Simulation summary

According to detailed balance with unit sticking on rev-vdW-DF2, MoF3 adsorbed on Mo/Si-terminated tetragonal MoSi2(110) (remark: this method missed its lab check on binding energies) has a log10 k<sub>des</sub>(200 °C) in s⁻¹ of -24.1, a log10 k<sub>des</sub>(300 °C) in s⁻¹ of -16.8 and a log10 k<sub>des</sub>(400 °C) in s⁻¹ of -11.7.
According to detailed balance with unit sticking on r²SCAN+rVV10//rev-vdW-DF2, NHNH/Ru(10-11) (remark: the same calculation in rev-vdW-DF2 missed its lab check on binding energies) has a log10 k<sub>des</sub>(200 °C) in s⁻¹ of -20.6, a log10 k<sub>des</sub>(300 °C) in s⁻¹ of -13.9 and a log10 k<sub>des</sub>(400 °C) in s⁻¹ of -9.3.
At the detailed balance with unit sticking on optB88-vdW//rev-vdW-DF2 level, MoOBr/Mo(110) (remark: the same calculation in rev-vdW-DF2 missed its lab check on binding energies) shows a log10 k<sub>des</sub>(200 °C) in s⁻¹ of -44.7, a log10 k<sub>des</sub>(300 °C) in s⁻¹ of -33.6 and a log10 k<sub>des</sub>(400 °C) in s⁻¹ of -25.9.
According to detailed balance with unit sticking on r²SCAN+rVV10//rev-vdW-DF2, Al(CH3CH(CH2)CH3)2Cl adsorbed on Al-terminated θ-CuAl2(001) (remark: the same calculation in rev-vdW-DF2 missed its lab check on binding energies) has a log10 k<sub>des</sub>(200 °C) in s⁻¹ of 1.1, a log10 k<sub>des</sub>(300 °C) in s⁻¹ of 4.1 and a log10 k<sub>des</sub>(400 °C) in s⁻¹ of 6.1.
According to detailed balance with unit sticking on rev-vdW-DF2, Zn(Me-amd)(C2H5) adsorbed on Ir(111) (Me-amd: N,N'-dimethylacetamidinate) (remark: this method missed its lab check on binding energies) has a log10 k<sub>des</sub>(200 °C) in s⁻¹ of -10.3, a log10 k<sub>des</sub>(300 °C) in s⁻¹ of -4.7 and a log10 k<sub>des</sub>(400 °C) in s⁻¹ of -0.8.
According to detailed balance with unit sticking on rev-vdW-DF2, Ti(CH<sub>3</sub>)Cl<sub>3</sub>(ads) on TiSi<sub>2</sub>(021) (C49 structure, Si termination, a < c < b) (remark: this method missed its lab check on binding energies) has a log10 k<sub>des</sub>(200 °C) in s⁻¹ of 12.0, a log10 k<sub>des</sub>(300 °C) in s⁻¹ of 12.7 and a log10 k<sub>des</sub>(400 °C) in s⁻¹ of 13.1.
According to detailed balance with unit sticking on RPBE//rev-vdW-DF2, SiCl<sub>2</sub>/Rh(211) (remark: the same calculation in rev-vdW-DF2 missed its lab check on binding energies; some starts fell apart, so it may be short-lived) has a log10 k<sub>des</sub>(200 °C) in s⁻¹ of -12.1, a log10 k<sub>des</sub>(300 °C) in s⁻¹ of -7.1 and a log10 k<sub>des</sub>(400 °C) in s⁻¹ of -3.6.
At the detailed balance with unit sticking on r²SCAN+rVV10//rev-vdW-DF2 level, SiHBr<sub>3</sub>/W(110) (remark: the same calculation in rev-vdW-DF2 missed its lab check on binding energies; some starts fell apart, so it may be short-lived) shows a log10 k<sub>des</sub>(200 °C) in s⁻¹ of 5.9, a log10 k<sub>des</sub>(300 °C) in s⁻¹ of 7.7 and a log10 k<sub>des</sub>(400 °C) in s⁻¹ of 9.0.